Computed values

At the DFT (PBE) level, the Ti2Mo2CN (100) surface (Imm2, no. 44) (d_slab = 6.3 Å) shows a surface energy γ of 2.0 J m⁻².
According to DFT (r2SCAN), the PbSn4Se5 (100) surface (I4/mmm, no. 139) (d_slab = 6.3 Å) has a surface energy γ of 0.5 J m⁻².
According to DFT (LDA), the Pd6Ge2Si (10-10) surface (P-62m, no. 189) (d_slab = 5.8 Å) (remark: doubtful: it includes the strain energy of another functional's geometry) has a surface energy γ of 1.7 J m⁻².
According to DFT (PBE), the PbSi5C6 (10-10) surface (P31m, no. 157) (d_slab = 4.8 Å) has a surface energy γ of 2.5 J m⁻².
At the PET-OMAD-S (machine-learned potential) level, the Nb2CN (11-20) surface (R-3m, no. 166) (d_slab = 6.3 Å) shows a surface energy γ of 2.9 J m⁻².
According to DFT (r2SCAN), the B31 RhGe (001) surface (d_slab = 9.7 Å) (remark: doubtful: it includes the strain energy of another functional's geometry) has a surface energy γ of 1.7 J m⁻².
According to PET-OMat-S (machine-learned potential), the VCoNiSi3 (11-20) surface (R3m, no. 160) (d_slab = 7.6 Å) has a surface energy γ of 1.9 J m⁻².
At the DFT (PBE) level, the hexagonal close-packed K (0001) surface (d_slab = 15.6 Å) shows a surface energy γ of 0.1 J m⁻². Experiment gives K (Im-3m) a mean surface energy of 0.12 J/m².